Simulation summary

Compound; Space group; Case; Functional; Result
Ta6GeSi; Pm-3, no. 200; -1% biaxial strain in the (001) plane; LDA; density of states within about 0.2 eV of the Fermi level 1.057 states/eV per atom
InGaNAs; P3m1; -; r2SCAN+rVV10; density of states within about 0.2 eV of the Fermi level 0.089 states/eV per atom
Ag2MnSn; Fm-3m; -; PBEsol; "density of states within about 0.2 eV of the Fermi level 0.327 states/eV per atom; mean Fermi velocity 7.239 10⁵ m/s; spin polarisation near the Fermi level -33.27 %; largest spin moment on one atom 3.941 μB"
Ti3Se2Te4; P3m1; +4.5% uniaxial strain along [11-20]; vdW-DF; density of states within about 0.2 eV of the Fermi level 0.394 states/eV per atom
C11b MoSi2; -; at 12 GPa; LDA; density of states within about 0.2 eV of the Fermi level 0.082 states/eV per atom
YNi4Al; P-6m2, no. 187; -; LDA; density of states within about 0.2 eV of the Fermi level 0.697 states/eV per atom
LaRu3Si2; P6/mmm, no. 191; +1.2% biaxial strain in the (0001) plane; PBEsol; "density of states within about 0.2 eV of the Fermi level 0.860 states/eV per atom; energy relative to the unstrained cell 2.460 meV/atom; mean in-plane stress, positive in tension 1.486 GPa"
B5N3P2; R3m, no. 160; on the lattice of B5N3As2; PBEsol; density of states within about 0.2 eV of the Fermi level 0.045 states/eV per atom